Calculated properties

crystal  symmetry  case  theory  remark  result
CoCp2 adsorbed on bare monoclinic HfO2(-111)  -  coverage 0.76 per nm², intact  RPBE-D3//r²SCAN+rVV10  not checked against measurements  E_ads (negative for stable adsorption) -0.88 eV
unsupported (001) nanosheet comprising 6 cationic layers of orthorhombic Pca21-Hf0.5Zr0.5O2  -  polar c axis, alternating Hf and Zr planes, 1×2 supercell, 1 OH⁻ adsorbed on the positive surface and 1 H⁺ on the negative surface per 53 Å² cell  PBEsol on r²SCAN+rVV10 geometries  not checked against measurements  parent-crystal ΔE vs. bulk monoclinic (P21/c) 55.8 meV per cation
ZnO  P63mc  wurtzite structure, in tension along [2-1-10], other stresses relaxed  r2SCAN meta-GGA  -  lateral strain ε_lat parallel to [0001] at 1% axial extension -0.3 %; lateral strain ε_lat parallel to [0001] at 2.5% axial extension -0.7 %; lateral strain ε_lat parallel to [0001] at 5% axial extension -1.4 %; lateral strain ε_lat parallel to [0001] at 7.5% axial extension -2.3 %; lateral strain ε_lat parallel to [0001] at 10% axial extension -3.3 %; lateral strain ε_lat parallel to [0001] at 12.5% axial extension -4.3 %
InGaZnO4 (amorphous, quench rate = 270 K/ps)  -  Ga atom (bonded to 4 O; 3.34 Å from the defect) at interstitial H (charge -1; as H on metal; nearest metals Zn at 1.6 Å, In at 1.8 Å, Zn at 3.0 Å, Ga at 3.2 Å and In at 3.3 Å)  HSE06 on r²SCAN geometries  such values missed their lab check; a learned potential made the glass; usually not the lowest form at this charge; includes a lasting rearrangement of the glass  C_Q (e²qQ/h) of ⁷¹Ga 27.5 MHz
perovskite BaTiO3 with 7 Hf for Ti in 8 formula units  -  one quasi-random cell, stress-free, space group P4/m, pseudocubic axes a ≤ b ≤ c, single domain at 0 K and fixed strain  DFT-LDA  not checked against measurements; its symmetry isn't settled  large-signal εr (E ∥ c, ±1 MV/cm) 71.6; induced polarisation along the c axis at 1 MV/cm 6.26 μC/cm²; energy stored per unit volume in a 1 MV/cm field parallel to c 2.76 J/cm³
gas-phase dissociative electron attachment e⁻ + SiF3(OSiMe3) → SiF3⁻ + OSiMe3  -  -  B2GP-PLYP-D3(BJ)//ωB97X-D3(BJ)  not checked against measurements  thermodynamic energy threshold E_thr at 0 K 4.00 eV
Sc-doped wurtzite GaN with Sc on 25% of cation sites  -  film orientation (0001), biaxial strain -2%, one Ga36Sc12N48 SQS, switching path: uniform, via layered hexagonal  DFT-LDA  -  ferroelectric polarization Ps along c, half of the total reversal 2P_s 133.5 μC/cm²
(10-10) face of β-Si3N4, initially adsorbate-free, following HCl uptake of 2.3 molecules/nm²  -  reaction HCl(g) → HCl(surface, split or whole), cell area 1.32 nm²  (RPA+rSE)@PBEsol//r²SCAN+rVV10  not checked against measurements; a rebuilt layer, which a real surface needn't reach  integral reaction energy at this coverage, averaged from zero coverage -4.13 eV
clean (111) facet of Cu  -  full inhibitor layer of methoxytrimethylsilane (bound by SiMe3(OMe) → SiC4H11O* + ½ H2), 1.48 nm² supercell, coverage of 2.7 molecules/nm²  RPBE//r²SCAN+rVV10  r2SCAN+rVV10 missed its lab check on layers' densities and losses; the full layer is bonded otherwise than a lone molecule; the full layer is unfavourable at 200 °C and 100 Pa; this layer may not form  mean reaction energy, ΔE_rxn, per molecule 1.79 eV; reaction energy for returning the most weakly bound molecule to the layer 2.04 eV
α-cristobalite SiO2(101) at a surface fluorine density of 4.9 nm⁻²  -  etch step (*O)2SiF2 + HF(g) + H2O(g) → (*O)SiF3 + *OH + H2O(g) (HF breaking the Si-O back bond, with H2O as the proton's relay; once the site has reacted with 1 HF), cell area 1.63 nm²  rev-vdW-DF2//r²SCAN+rVV10  r2SCAN+rVV10 missed its lab check on barriers  barrier height measured from the adsorbed state 0.65 eV; ETS relative to the separated reactants -0.14 eV; reverse barrier from the adsorbed products 0.49 eV
reaction Ru(EtCp)(dmpd)(g) + 7 N2H4(g) → Ru(s) + 14 HCN(g) + 17 H2(g)  -  dmpd: 2,4-dimethylpentadienyl  optB88-vdW//rev-vdW-DF2  this method missed its lab check, putting depositions too far uphill  reaction energy (electronic) 16.09 eV; Gibbs reaction energy at 200 °C, all gases at 1 bar each -3.97 eV; Gibbs reaction energy at 300 °C, all gases at 1 bar each -7.19 eV; Gibbs reaction energy at 400 °C, all gases at 1 bar each -10.45 eV
Y-doped wurtzite Al0.83Sc0.17N with Y on 8.33% of cation sites  -  relaxed lattice parameters and positions (zero stress), one Al36Sc8Y4N48 SQS, no configurational averaging  DFT (PBEsol)  -  c-axis longitudinal speed of sound under open-circuit conditions 8.74 km/s